Simulation summary

K2(SH)I in P21/m by HSE06 hybrid DFT → calculated band gap 4.70 eV